Calculated properties

[r2SCAN meta-GGA] CdRuSc2 (space group P4/mmm): heat of formation = -0.54 eV per atom
[r2SCAN meta-GGA] Y3In5 (space group Cmcm): heat of formation = -0.62 eV per atom
[r²SCAN+rVV10] Bi2Sn5In2 (space group C2/m): heat of formation = 0.14 eV per atom
[r²SCAN+rVV10] Pr4Te3Se (space group R-3m): heat of formation = -1.81 eV per atom